{"formula": "Mn6Rh5Pd", "sg": "Cmmm", "xc": "r²SCAN", "formation energy [eV per atom]": -0.43}
{"formula": "Sc₂Ba₃O₇", "sg": "No. 139", "xc": "r²SCAN", "D(EF) [per eV per atom]": 0.63}
{"formula": "SrZn3Sb3", "sg": "R-3", "xc": "r2SCAN+rVV10", "dNN(Zn–Sb) [angstrom]": 2.68, "dNN(Sr–Sb) [angstrom]": 3.31}
{"formula": "Y4Sc3Rh2", "sg": "C2/m", "xc": "r²SCAN", "Fermi-level DOS projected onto Y 4d orbitals (per eV per Y atom)": 0.99, "Fermi-level DOS projected onto Sc 3d orbitals (per eV per Sc atom)": 0.77, "Fermi-level DOS projected onto Rh 4d orbitals (per eV per Rh atom)": 0.16}